Simulation summary

crystal & system & method & remark & core-level Cl 2p3/2 binding-energy shift relative to Cl bonded to Ta in gaseous TaCl5, a mean over 5 such atoms [eV] & initial-state part of the Cl 2p3/2 BE shift, referenced to Cl bonded to Ta in gaseous TaCl5, mean over 5 such atoms [eV] & chlorine 2p3/2 shift, final-state (screening) part, relative to Cl bonded to Ta in gaseous TaCl5, averaged over 5 such atoms [eV] \\
\hline
clean (-111)-oriented monoclinic HfO2 surface & Cl atom (bonded to Ta; Cl-Ta 2.31 Å; one of 2 alike) of intact adsorbed TaCl5, adsorption density 0.76 nm⁻² & r2SCAN ΔSCF on r2SCAN+rVV10 geometries & not checked against measurements & -1.75 & -0.68 & -1.07 \\